I41/amd TiO2 (anatase) as a freestanding (101) slab 6 cation layers thick, Y-doped on Ti sites in a 2×1 cell, 2 Y and 1 O vacancy per 39 Å² cell, bare, dopants in the middle layers by r2SCAN+rVV10 (remark: not checked against measurements) => mean change on doping in the bond vectors of cation layer 1 (counted from the surface, mean of both faces) 0.05 Å, mean change on doping in the bond vectors of cation layer 2 (counted from the surface, mean of both faces) 0.19 Å, mean change on doping in the bond vectors of cation layer 3 (counted from the surface, mean of both faces) 0.52 Å
a free-standing (101) film of 6 cation layers cut from tetragonal (P42/nmc) HfO2, indexed on a 3.6 × 3.6 × 5.2 Å cell, bare, doped with 2 Y for Hf and 1 O vacancy per 45 Å² cell, dopants in the second cation layer by r2SCAN+rVV10 (remark: not checked against measurements; the doped film is only metastable) => mean change on doping in the bond vectors of cation layer 1 (counted from the face near the dopants) 0.52 Å, mean change on doping in the bond vectors of cation layer 2 (counted from the face near the dopants) 0.33 Å, mean change on doping in the bond vectors of cation layer 3 (counted from the face near the dopants) 0.11 Å, mean change on doping in the bond vectors of cation layer 4 (counted from the face near the dopants) 0.06 Å, mean change on doping in the bond vectors of cation layer 5 (counted from the face near the dopants) 0.03 Å, mean change on doping in the bond vectors of cation layer 6 (counted from the face near the dopants) 0.02 Å